Calculated properties

AgZn$_{2}$InS$_{4}$ [I$\bar{4}$2m, #121], at T = 300 K / r²SCAN / frequency below which heat is carried (50%) 35 cm-1 / frequency below which heat is carried (90%) 112 cm-1
AgNiFeF6 [P-31c], at 300 K / r²SCAN+U / frequency below which heat is carried (50%) 50 cm-1 / frequency below which heat is carried (90%) 212 cm-1
LaGa$_{3}$(BO$_{3}$)$_{4}$ [R32, #155], at T = 300 K / r²SCAN / frequency below which heat is carried (50%) 82 cm-1 / frequency below which heat is carried (90%) 203 cm-1
Li7UO6 [R3], at 300 K / r²SCAN+U / frequency below which heat is carried (50%) 58 cm-1 / frequency below which heat is carried (90%) 105 cm-1
Zn$_{2}$GeAs$_{4}$ [Pnma, #62], at T = 300 K / r²SCAN / frequency below which heat is carried (50%) 37 cm-1 / frequency below which heat is carried (90%) 80 cm-1
VB4O7 [Cmcm], at 300 K / r²SCAN+U / frequency below which heat is carried (50%) 114 cm-1 / frequency below which heat is carried (90%) 295 cm-1
spinel Er$_{2}$MgSe$_{4}$, at T = 300 K / r²SCAN+rVV10 / frequency below which heat is carried (50%) 29 cm-1 / frequency below which heat is carried (90%) 75 cm-1
RhSbS [Pca2$_{1}$, #29], at T = 600 K / r²SCAN / frequency below which heat is carried (50%) 66 cm-1 / frequency below which heat is carried (90%) 127 cm-1
Nd$_{3}$FeGaS$_{7}$ [P6$_{3}$, #173], at T = 300 K / r²SCAN / frequency below which heat is carried (50%) 34 cm-1 / frequency below which heat is carried (90%) 116 cm-1
Cu$_{4}$ZnFeGe$_{2}$S$_{8}$ [Amm2, #38], at T = 300 K / r²SCAN / frequency below which heat is carried (50%) 41 cm-1 / frequency below which heat is carried (90%) 72 cm-1
Na$_{2}$ZnGeO$_{4}$ [Pc, #7], at T = 600 K / r²SCAN / frequency below which heat is carried (50%) 52 cm-1 / frequency below which heat is carried (90%) 152 cm-1
Nd2SiO5 [P21/c], at 300 K / r²SCAN / frequency below which heat is carried (50%) 51 cm-1 / frequency below which heat is carried (90%) 150 cm-1